First-principles data

crystal & symmetry & theory & mean electron mass [electron masses] \\
\hline
cubic BiBaK & F$\bar{4}$3m & PBEsol & 0.18 \\